Formula	Symmetry	Case	Method	Remark	Result	observed
monoclinic ZnN₂H₄Te	P2₁	neutral H monovacancy (site 1 of 4), 32-atom cell	optB88-vdW	-	total spin magnetic moment of the cell 1 μ_B; largest atomic spin magnetic moment 0.525 μ_B	-
tetragonal LaZrAs	P4/nmm	neutral As monovacancy, 24-atom cell, from the pure elements	PET-OMAD-S (machine-learned potential)	-	formation energy 3.94 eV	-
InAlAs2	P3m1	(11-20) surface, 4.1 Å film	evGW0@r2SCAN	-	theoretical minimum direct energy gap 3.610 eV	-
orthorhombic AgSn₄	Ccce	-	r2SCAN	-	electronic density of states near the Fermi level (within about 0.4 eV) 0.410 states/eV per atom	-
ZrVMn4	F-43m	neutral V vacancy, 24-atom cell, from the pure elements	PBEsol	-	formation energy 3.19 eV	-
trigonal Sn₅Ge₂Si₅	P3m1	Al atom occupying a Si lattice site (site 5 of 5), 1 in 15	HISS	-	electronic density of states near the Fermi level (within about 0.4 eV) 0.078 states/eV per atom	-
Pt5Al	P4/mmm	(110) surface, 3.9 Å film	LDA	doubtful: it includes the strain energy of another functional's geometry	specific surface energy 2.26 J m-2	-
wurtzite BeO	P6₃mc	Ru atom occupying a Be lattice site, 25% Ru	LDA	-	theoretical largest energy gap near the Fermi level 0.780 eV; theoretical electronic gap between occupied and empty levels 0.000 eV	undoped BeO (wurtzite, P63mc): band gap 10.59 eV
tetragonal YB₄	P4/mbm	(101) surface plane, 3.5 Å film	TM	-	electronic density of states near the Fermi level (within about 0.2 eV) 0.375 states/eV per atom	-
triclinic In₄Ga₂As₃Sb₃	P1	neutral In-on-As antisite defect (site 3 of 3), 36-atom cell, from the pure elements	r2SCAN	doubtful	formation energy 2.06 eV	-
trigonal NaCrSe₂	P3̄m1	-	HSE06	-	theoretical largest energy gap near the Fermi level 1.467 eV; theoretical electronic gap between occupied and empty levels 1.467 eV; largest atomic spin magnetic moment 3.172 μ_B	NaCrSe2 (R-3m): ordered moment 2.3 μB (for Cr, neutron diffraction)
orthorhombic Ti₄In	Immm	(010) surface plane, 7.8 Å film	PBEsol	-	specific surface energy 1.92 J m-2	-
tetragonal CoAuSn₄	P4/mmm	(101) surface plane, 11.1 Å film	HSE06	-	work function 4.31 eV	-
monoclinic Ba₆S₅Te	C2/m	neutral H in an interstitial position, 36-atom cell, from the pure elements	HSE06	doubtful: it includes the strain energy of another functional's geometry	formation energy 1.72 eV	-
hexagonal WRh₃	P6₃/mmc	Mg atom occupying a W lattice site, 1 in 6	r2SCAN+SOC	-	electronic density of states near the Fermi level (within about 0.4 eV) 0.682 states/eV per atom	-
tetragonal MoCu₅	P4/mmm	-	r2SCAN	-	theoretical band gap Eg 0.00 eV	-